DFT results

- SnTh2N2 in I4/mmm, #139: r2SCAN net magnetization 0.00 μB/atom
- V3TiO6 in R3, #146: r2SCAN calculated E_g 0.29 eV
- FeTe in Cmme, #67: r2SCAN+rVV10 G 18 GPa, elastic modulus 42 GPa
- BiPtY in F-43m, #216: r2SCAN cell volume per atom 25.1 Å^3/atom
- Hf2ZnAl3 in R-3m, (11-23) surface: r2SCAN electron work function 4.09 eV
- Mg2ZrCu in I4/mmm, (114) surface: r2SCAN electron work function 3.75 eV
- Ba2GeSe4 in P21/m, #11: r2SCAN+rVV10 G 16 GPa, elastic modulus 40 GPa
- YSe2 in C2/m: HSE06 calculated E_g 2.36 eV
- Ge7RuF32 in I-43m, #217: HSE06 calculated E_g 3.56 eV
- Ti2Zr2C3 (001) surface in C2/m, #12: r2SCAN electron work function 3.37 eV
- GaMg2AsN4 in Pmn21, #31, start: r²SCAN: G₀W₀@r2SCAN smallest vertical quasi-particle gap at the G₀W₀ level with an r²SCAN reference 4.04 eV, E_g,dir − E_g (G0W0 on r2SCAN) 0.02 eV
- VAu7 in Fm-3m: r2SCAN+rVV10 cell volume per atom 17.1 Å^3/atom